| compound | space group | system | lab value | theory | remark | vacuum work function [eV] |
|---|---|---|---|---|---|---|
| rock-salt ZrN(001) | - | 4.6-Å-thick slab | ZrN (Fm-3m): work function = 3.9 eV | DFT (PBEsol) | - | 2.6 |
| Mn4Cu(10-11) | R-3m, #166 | 4.2-Å-thick slab | - | DFT (PBEsol) | doubtful | 4.7 |